| crystal | system | method | remark | greatest out-of-plane protrusion of the film's N atoms past its interfacial cation layer [Å] |
|---|---|---|---|---|
| wurtzite AlN(0001) thin-film capacitor with its top and bottom Pt(111) electrodes shorted together | 8 cation planes thick, fcc Pt strained to fit the film, abrupt single-domain model, with 1/3 H added for each outermost cation at its top interface, polarized away from the top interface, at the interface that the polarization points away from | r²SCAN+rVV10 | not checked against measurements; an electrode reconstructed | 0.58 |